DFT results

The band of the C-C stretch of CH bonded to two C and Ru (mixed with the bend of CH bonded to two C and Ru; the lower in wavenumber of 2 such; 2 modes per cell) at the reacting site before the step O-Ru(EtCp)* + N2H4 → O-Ru(NHNH2)* + EtCpH (earlier: Ru(EtCp)(dmpd) binds at O-H and loses dmpd as Hdmpd; dmpd = 2,4-dimethylpentadienyl) on (101) surface of α-cristobalite SiO2 with 4.9 Q³ silanols/nm² (1.6 nm² cell) was studied in r²SCAN+rVV10 (remark: such values missed their lab check in r2SCAN+rVV10), where its harmonic vibrational frequency of the band's lowest mode equals 1374 cm⁻¹ and its maximum harmonic wavenumber among the band's modes equals 1407 cm⁻¹.